Calculated properties

crystal  case  functional  r(Al–Br) for the bond made in the reaction [Å]  Mayer bond order of the Al–Br bond formed in the reaction
product-side complex on the gas-phase ligand-exchange pathway from WBr5 + AlCl3 to WBr4Cl + AlBrCl2  doublet  ωB97X-D3(BJ)  2.38  0.75